Calculations on a Ga atom (neighbours O at 1.89, 1.90 and 1.93 Å; nearest metal Ga at 2.88 Å; 1.68 Å from the defect) with the most spin in its sphere at an O vacancy (charge +1; the missing O was bonded to 2 Ga and 1 Zn; nearest metals Ga at 1.7 Å, Zn at 2.0 Å, Ga at 2.6 Å, Zn at 3.4 Å and Ga at 3.5 Å) in amorphous In-Ga-Zn oxide (In:Ga:Zn = 1:2:1) with r²SCAN (remark: not checked against measurements; a learned potential made the glass; this method's Ga and In couplings were 30 to 70% too small in two measured radicals; the isotropic part lacks core polarization; this form is never the stable one in HSE06) yield an isotropic ⁶⁹Ga hyperfine coupling of 3369 MHz, a principal ⁶⁹Ga hyperfine value (smallest in size) of 3289 MHz, a principal ⁶⁹Ga hyperfine value (middle in size) of 3290 MHz and a principal ⁶⁹Ga hyperfine value (largest in size) of 3530 MHz.
Calculations on a Ga atom (neighbours O at 1.86, 1.92 and 1.93 Å; nearest metal Zn at 2.87 Å; 1.84 Å from the defect) with the most spin in its sphere at an O vacancy holding one H (charge 0; as H on metal; the missing O was bonded to 2 Ga and 2 Zn; nearest metals Ga at 1.8 Å, Ga at 1.8 Å, Zn at 2.3 Å, Zn at 2.3 Å and Zn at 3.5 Å) in amorphous Ga-Zn oxide (Ga:Zn = 1:1) with r²SCAN (remark: not checked against measurements; a learned potential made the glass; this method's Ga and In couplings were 30 to 70% too small in two measured radicals; the isotropic part lacks core polarization; this form is never the stable one in HSE06) yield an isotropic ⁶⁹Ga hyperfine coupling of 2957 MHz, a principal ⁶⁹Ga hyperfine value (smallest in size) of 2891 MHz, a principal ⁶⁹Ga hyperfine value (middle in size) of 2894 MHz and a principal ⁶⁹Ga hyperfine value (largest in size) of 3085 MHz.
Calculations on a Ga atom (neighbours O at 1.83, 1.83, 1.86 and 1.89 Å; nearest metal Zn at 2.92 Å; 4.07 Å from the defect) at interstitial H (charge 0; as H on metal; nearest metals Zn at 1.8 Å, Zn at 2.7 Å, Ga at 3.0 Å, Ga at 3.3 Å and Ga at 3.3 Å) in amorphous InGaZnO4 with r²SCAN (remark: a learned potential made the glass; this method's Ga and In couplings were 30 to 70% too small in two measured radicals; the isotropic part lacks core polarization; this form is never the stable one in HSE06) yield an isotropic ⁶⁹Ga hyperfine coupling of 5.8 MHz, a principal ⁶⁹Ga hyperfine value (smallest in size) of 1.5 MHz, a principal ⁶⁹Ga hyperfine value (middle in size) of 2.6 MHz and a principal ⁶⁹Ga hyperfine value (largest in size) of 13.4 MHz.
Calculations on a Ga atom (neighbours O at 1.85, 1.88 and 1.89 Å; nearest metal Ga at 2.87 Å; 1.87 Å from the defect) with the most spin in its sphere at an O vacancy holding one H (charge 0; as H on metal; the missing O was bonded to 3 Ga; nearest metals Ga at 1.9 Å, Ga at 1.9 Å, Ga at 2.0 Å, Ga at 3.3 Å and Ga at 3.3 Å) in amorphous In-Ga-Zn oxide (In:Ga:Zn = 1:3:2) with HSE06 on r²SCAN geometries (remark: not checked against measurements; a learned potential made the glass; it may ionize in a larger cell; this method's Ga and In couplings were 30 to 70% too small in two measured radicals; the isotropic part lacks core polarization; this form is never the stable one in HSE06) yield an isotropic ⁶⁹Ga hyperfine coupling of 3691 MHz, a principal ⁶⁹Ga hyperfine value (smallest in size) of 3611 MHz, a principal ⁶⁹Ga hyperfine value (middle in size) of 3612 MHz and a principal ⁶⁹Ga hyperfine value (largest in size) of 3850 MHz.